First-principles data

At the r2SCAN+rVV10 level, Zr4MoZn3 (P4/mmm) shows a work of adhesion Wad on MgO(001) (r2SCAN+rVV10) of 0.62 J m⁻² and an adhesion-to-cohesion ratio for contact with MgO(001) at the r²SCAN-rVV10 level of 0.17.